Calculations on Cs₃RbAu₄ in Pm3̄m, no. 221 with PBEsol+D3 yield a hole effective mass (harmonic mean over directions) of 0.268 m_e.

With LDA (VWN), we obtain for KBaHgAs in F4̄3m, no. 216 a hole effective mass (harmonic mean over directions) of 0.466 m_e.